{"compound": "unsupported 6-cation-layer HfO2 (001) slab cleaved from the monoclinic P21/c phase", "system": "2×1 cell, bare, doped with 1 Ca for Hf and 1 O vacancy per 53 Å² cell, dopants in the middle layers", "method": "PBEsol on r2SCAN+rVV10 geometries", "remark": "not checked against measurements", "doping energy per Ca atom, rock-salt CaO source and m-HfO2 sink [eV per Ca]": 1.585, "magnitude of the change in the vacuum-level step ΔE_vac due to doping [eV]": 0.27}
{"compound": "a free-standing (-111) film of 6 cation layers cut from monoclinic (P21/c) Hf0.5Zr0.5O2", "system": "Hf and Zr in alternate planes, bare, doped with 1 Ca for Hf and 1 O vacancy per 44 Å² cell, dopants in the outermost cation layer", "method": "LDA on r2SCAN+rVV10 geometries", "remark": "not checked against measurements", "doping energy per Ca atom, rock-salt CaO source and m-HfO2 sink [eV per Ca]": -0.615, "doping-induced shift of the dopant-side vacuum level relative to the far-side vacuum level [eV]": -0.82}
{"compound": "unsupported 6-cation-layer (001) slab cleaved from ferroelectric o-ZrO2 (Pca21)", "system": "polar axis c, 1×2 cell, with 2 × (OH⁻ added on the positive face and H⁺ added on the negative face), doped with 1 Ca for Zr and 1 O vacancy per 53 Å² cell, dopants in the outermost cation layer at the polarization's positive face", "method": "r2SCAN+rVV10", "remark": "not checked against measurements; the doped film is only metastable", "doping energy per Ca atom, rock-salt CaO source and m-ZrO2 sink [eV per Ca]": -0.455}